- amorphous SiO2 with 4.1×10¹⁴ OH/cm², reaction OH* + Si(OH)(OtBu)3 → C12H27O4Si* + H2O (Si(OH)(OtBu)3 = tris(tert-butoxy)(hydroxy)silane), 1.45 nm² cell, gas at 10 Pa: transition-state theory on rev-vdW-DF2//r²SCAN+rVV10 (remark: this method missed its lab check on sticking probabilities; one patch of a glass that a learned potential made; the slab has a lower form; with estimated vibrations) Arrhenius activation energy of the reaction from the adsorbed state at 250 °C 1.43 eV, log10(k/s⁻¹) from the adsorbed state at 250 °C -1.1, decadic logarithm of the reverse reaction rate constant, k in s⁻¹, at 250 °C -0.7, log10 of the reaction probability per surface collision at 250 °C -7.8
- α-GaN, P dopant on a N site, in its lowest form at each charge: HSE06 (remark: not checked against measurements) transition level ε(+1/0) measured from the VBM 0.21 eV, shift per unit pressure of the (+1/0) defect level measured from the valence band edge, E_T − E_V -1 meV/GPa, pressure derivative of the (+1/0) level depth below the conduction-band minimum 39 meV/GPa
- ZnInGaO4 (R3m), Fe dopant on an In site, ordered model, neutral, 5 unpaired electrons, 1e20 defects/cm³: PBEsol (partly with r²SCAN force constants) + T-matrix and Boltzmann transport (remark: the same calculation in r2SCAN missed its lab check; leaves out scattering by the defect's spin or reorientation; the real, disordered material conducts heat much less well) in-plane (⊥ c) lattice thermal conductivity at room temperature 24.1 W/(m·K), lattice contribution to the thermal conductivity in the c direction at room temperature 17.9 W/(m·K)
- gas-phase dissociation SiF3(OMe) → SiF3 + OCH3: ωB97M-V//ωB97X-D3(BJ) (remark: not checked against measurements) bond dissociation energy D_0 5.39 eV
- monoclinic HfO2 (P21/c), Si on Hf's site next to interstitial N, charge 0, spin 1/2, about C1 symmetry: r²SCAN on HSE06 geometries (remark: this charge is never the stable one) total spin-up minus spin-down population of the Hf atoms 0.03 electrons, total spin-up minus spin-down population of the N atoms 0.71 electrons, total spin-up minus spin-down population of the O atoms 0.27 electrons, total spin-up minus spin-down population of the Si atoms -0.01 electrons
- hydroxylated monoclinic ZrO2(-111), with 4.5 bridging OH per nm², reaction O-[C3H9Si]* + HfCl4 → O-HfCl3* + [C3H9Si]Cl at a full inhibitor layer of (dimethylamino)trimethylsilane (bound by SiMe3(NMe2) + H* → SiC3H9* + C2H7N; 3.0 per nm²), 1.33 nm² cell, gas at 10 Pa: transition-state theory on ωB97M-V//r²SCAN+rVV10 (remark: not checked against measurements; from a constrained structure, not a true saddle; the top may be a constrained point on the way into the layer; with estimated vibrations) Arrhenius activation energy of the reaction from the adsorbed state at 250 °C 0.79 eV, log10(k/s⁻¹) from the adsorbed state at 250 °C 5.0, decadic logarithm of the reverse reaction rate constant, k in s⁻¹, at 250 °C 1.2, log10 of the reaction probability per surface collision at 250 °C -8.7
- hcp Ru (10-12)[1-210] symmetric tilt grain boundary containing Sc, one solute atom per 0.69 nm²: r²SCAN (remark: only its sign was checked against measurements) solute-induced change in the work of separation per solute atom in the Rice-Wang model, lowest-energy site on either fracture surface (negative = embrittling) -1.17 eV, Δ(2γ_int), solute at its most stable site on either fracture surface -0.27 J/m2
- W2N (I4_1/amd), Ta diffusion by exchange with a vacancy, on W's site, paired with a vacancy of W: r²SCAN (remark: not checked against measurements; may be off by 1 eV or more, as the host rearranges round the W vacancy; the host's order may not be its lowest; the ideal crystal is unstable in this method; a lower path may be missing; activation energies built on it missed their lab check) diffusion barrier along [100] 5.45 eV, E_m (3D), upper bound 6.02 eV, energy of the highest solute–vacancy exchange transition state above the lowest-energy solute–vacancy pair 4.96 eV
- amorphous Si3N4 with 4.3 NH2 and 4.3 NH per nm², reaction N-H* + Mo(NtBu)2(NMe2)2 → N-Mo(NtBu)2(NMe2)* + HNMe2 (Mo(NtBu)2(NMe2)2 = bis(tert-butylimido)bis(dimethylamido)molybdenum) at a full inhibitor layer of acetylacetone (enol) (bound by Hacac + NH2* → C5H7O2* + NH3; 3.4 per nm²), less one molecule per cell,, 1.16 nm² cell: ωB97M-V//r²SCAN+rVV10 (remark: not checked against measurements; from a constrained structure, not a true saddle; its edge-sharing tetrahedra may be unusually reactive; one patch of a glass that a learned potential made; the slab has a lower form) transition-state energy referenced to the reactants at infinite separation 2.29 eV, transition-state energy difference between the inhibited and uninhibited surfaces (inhibited − uninhibited, each at its best site) 2.71 eV
- BH2 adsorbed on Mo(321): optB88-vdW//rev-vdW-DF2 (remark: the same calculation in rev-vdW-DF2 missed its lab check) formation energy referenced to gas-phase BH3 and H2 -2.54 eV
- B20 RuSi, I dopant on a Si site: DD-RSH-CAM (remark: a further charge may be stable; this method missed its lab check) lowest value of q among the stable charge states 0.00 e
- gas-phase dissociation Ga(EtCp)Me → Ga(EtCp) + CH3: ωB97M-V//ωB97X-D3(BJ) (remark: not checked against measurements) bond dissociation energy D_0 0.28 eV
- 2-dimethylaminoethanol adsorbed on bare Cu(111), coverage 1.14 per nm², intact: r²SCAN+rVV10 adsorbate net charge from Bader analysis 0.01 e, ΔΦ -0.85 eV
- wurtzite AlN (P63mc), Mn on Al's site, charge +2, 2 unpaired electrons: r²SCAN nearest-neighbor Mn–N distance (3 N atoms) 1.81 Å, Mn–N stretching force constant for the 3 nearest N neighbors 13.4 eV/Å², Mn–N distance (4th nearest N atom) 1.82 Å, k_stretch(Mn–N) for the 4th nearest N 12.3 eV/Å²
- wurtzite GaN with Ca on 8.33% of the cation sites and Sn on 8.33% of the cation sites, stress-free, one quasi-random Ga40Ca4Sn4N48 cell: r²SCAN (remark: the same calculation in r2SCAN+rVV10 missed its lab check) ordinary component of the high-frequency dielectric tensor, E ⊥ c 5.70, high-frequency relative permittivity ε_∞ along c 5.86
- delta-TiN: r²SCAN + Boltzmann transport with electron-phonon scattering (remark: this method missed its lab check) electron-phonon resistivity ρ_e-ph at T = 295 K 16.4 μΩ·cm, λ_mfp at 295 K, from ρλ/ρ_e-ph 3.67 nm
- the reaction Ir(CH2CHCHCH2)(Cp)* + H* → Ir(CH2CHCHCH2)* + CpH* on Ir(111): harmonic transition-state theory on RPBE//rev-vdW-DF2 (remark: the path may rise further; only an estimate, as no saddle converged) log10 of the forward rate coefficient in s⁻¹ per surface site at 200 °C, for unit coverages of the reactants -0.8, log10 of the forward rate coefficient in s⁻¹ per surface site at 300 °C, for unit coverages of the reactants 1.7, log10 of the forward rate coefficient in s⁻¹ per surface site at 400 °C, for unit coverages of the reactants 3.5, log10 k_b (s⁻¹ per site, unit coverages) at 300 °C -13.8
- clean Si(001)-(2×1) surface, band of the Si-H stretch of SiH bonded to two Si and Sn (one mode per cell) at the reacting site after the step SiH4(g) → SiH3* + H* (at the two atoms of one dimer (bare Si and bare Sn)), 2.4 nm² cell: rev-vdW-DF2 (remark: not checked against measurements; the product may have lower forms) IR band intensity per simulation cell (electric field along the surface normal) 7.8 km/mol
- reaction ZnH(NiPr2)(g) + e⁻ → Zn(NiPr2)(g) + H⁻(g): r²SCAN-D4//ωB97X-D3(BJ) (remark: not checked against measurements) 0 K thermochemical threshold energy 2.76 eV
- gas-phase dissociative electron attachment e⁻ + Se(SMe)2 → Se(SMe)⁻ + SMe: ωB97M-V//ωB97X-D3(BJ) (remark: not checked against measurements) 0 K thermochemical threshold energy 0.29 eV
- GaAs (space group F-43m) doped with 3.4×10²⁰ cm⁻³ Be occupying 1.56% of the Ga sublattice, periodic array of neutral dopants, at the undoped r2SCAN lattice, no spin-orbit coupling: LAK on r²SCAN geometries (remark: the same calculation in HSE06 missed its lab check) calculated band gap change of the undoped host at the same hole concentration in a jellium background 0.000 eV, shift of the absorption edge to higher energy in the dopant-free host with the same number of holes in jellium 0.281 eV, hole optical effective mass (undoped host, same hole concentration, jellium background) 0.411 mₑ, unscreened ħω_p (undoped host, same hole concentration in jellium) 1.07 eV
- amorphous In-Ga-O with In:Ga = 1:5, O atom (neighbours Ga at 1.82 Å (which has 3 O), In at 2.14 Å (5 O), In at 2.20 Å (5 O), Ga at 2.34 Å (5 O); 3.16 Å from the defect) at an O vacancy (charge +1; the missing O was bonded to 1 In and 2 Ga; nearest metals Ga at 1.7 Å, In at 1.9 Å, Ga at 2.3 Å, Ga at 3.2 Å and Ga at 3.4 Å): HSE06 on r²SCAN geometries (remark: a learned potential made the glass; this form is never the stable one in HSE06) s-orbital spin population in the atom's PAW sphere 0.004 electrons, p-projected spin density integrated over the atomic PAW sphere 0.056 electrons
- hydroxylated wurtzite ZnO(0001), with 5.6 bridging OH per nm², C atom (in C4H10Ga; bonded to 2 H, C and Ga; one of 2 alike) of the adsorbed product of the step O-H* + GaEt3 → O-GaEt2* + C2H6, coverage 0.92 per nm²: PBEsol ΔSCF on r²SCAN+rVV10 geometries (remark: not checked against measurements; the slab has an unscreened polarization field; the product may have lower forms) core-level C 1s binding-energy shift (relative to C bonded to 2 H, C and Ga in gaseous GaEt3) -2.45 eV
- Pca2₁ Hf0.5Zr0.5O2 with 18.8% Gd on cation sites, compensated by vacancies on 4.69% of O sites, stress-free, one quasi-random Hf13Zr13Gd6O61 cell: r²SCAN (remark: not checked against measurements; the polar phase is strongly distorted; a more distorted form of the stress-free polar phase is lower) cell length a 5.272 Å, b-axis lattice parameter 5.152 Å, c-axis length 5.165 Å